When the reaction TaI5* + AlCl3* → AlCl3I* + TaI4* on the Al-terminated Al3Ta(110) surface is calculated with rev-vdW-DF2 (remark: this method puts whole depositions too far uphill), the ΔrE for separately adsorbed species is -0.38 eV.

We ran r2SCAN+rVV10//rev-vdW-DF2 on the reaction Ru(CH3)(Cp)* → Ru(Cp)* + CH3* on Ru(0001) (remark: this method puts whole depositions too far uphill) and found that its ΔrE for separately adsorbed species is -0.51 eV.

When acac* + N2H4* → Hacac* + NH2NH* on Mo(110) (Hacac: acetylacetone (enol), acac: acetylacetonate) is calculated with r2SCAN+rVV10//rev-vdW-DF2 (remark: not checked against measurements), the ΔrE for separately adsorbed species is -0.05 eV.

When Me-amd* + CH3CH2OH* → HMe-amd* + CH3CH2O* on the Rh(111) surface (HMe-amd: N,N'-dimethylacetamidine, Me-amd: N,N'-dimethylacetamidinate) is calculated with rev-vdW-DF2 (remark: not checked against measurements), the ΔrE for separately adsorbed species is -0.19 eV.

When the reaction CH3CH(CH3)NC(CH3)NC(CH2)CH3* + O* → CH3CH(CH2)NC(CH3)NC(CH2)CH3* + OH* on the Cu(111) surface is calculated with RPBE//rev-vdW-DF2 (remark: not checked against measurements), the ΔrE for separately adsorbed species is 0.38 eV.

When the reaction NH2* + Si(nBu)(OH)3 → C4H11O3Si* + NH3 (Si(nBu)(OH)3 = butyltrihydroxysilane) on a-Si3N4 slab terminated by NH2 (4.3 nm⁻²) and NH (4.3 nm⁻²) (in-plane cell area 1.16 nm²) is calculated with rev-vdW-DF2//r2SCAN+rVV10 (remark: not checked against measurements; its edge-sharing tetrahedra may be unusually reactive; one patch of a glass that a learned potential made; the slab has a lower form), the energy change of reaction from isolated reactants to adsorbed products is -1.58 eV, the reaction energy including product desorption, relative to the separated reactants is -1.22 eV and the desorption energy of the gaseous by-product is 0.36 eV.

We ran optB88-vdW//r2SCAN+rVV10 on the reaction Hf(OiPr)4 → Hf(OiPr)3* + OiPr* (Hf(OiPr)4 = tetraisopropoxohafnium) at a full inhibitor layer of acetylacetone (enol) (bound by Hacac → C5H7O2* + ½ H2; 2.7 per nm²), less one molecule per cell, on W(110) (clean surface) (in-plane cell area 1.48 nm²) (remark: not checked against measurements) and found that its energy change of reaction from isolated reactants to adsorbed products is -1.51 eV.

We ran r2SCAN+rVV10 on the reaction O-SiH2(NHtBu)* → O-SiH2(NH2)* + Me2C=CH2 (alkene elimination; following O-H* + SiH2(NHtBu)2 → O-SiH2(NHtBu)* + tBuNH2; the grafted Si is bonded to one O of the surface) on hydroxylated α-cristobalite SiO2(101) with 4.9 single silanols per nm² (in-plane supercell area 1.63 nm²) (remark: not checked against measurements) and found that its overall reaction energy, products separated is 0.92 eV, its pre-desorption reaction energy (to adsorbed products) is 0.63 eV and its desorption energy of the gaseous product is 0.29 eV.

When the reaction cyclo[CH(SiCl3)CHCHCHCH]* → (Cp)* + SiCl3* on Si-terminated C49-TiSi2(021) (axes a < c < b) is calculated with optB88-vdW//rev-vdW-DF2 (remark: not checked against measurements), the ΔrE for separately adsorbed species is -0.18 eV.

When the reaction AlH2(iPr-amd)* → AlH2* + iPr-amd* on Al-terminated θ-CuAl2(001) (iPr-amd: N,N'-diisopropylacetamidinate) is calculated with RPBE//rev-vdW-DF2 (remark: this method puts whole depositions too far uphill), the ΔrE for separately adsorbed species is -0.46 eV.

We ran r2SCAN+rVV10 on the etch step *AlCl2 + HCl(g) → *AlCl2-Cl + H (on 1 O) (HCl splitting its H-Cl bond; once the site has reacted with 2 HCl) on clean α-Al2O3(0001) surface (1.37 nm² slab cell) (remark: not checked against measurements; other bonds change too) and found that its reaction energy ΔEr from the isolated reactants to the product is -2.64 eV.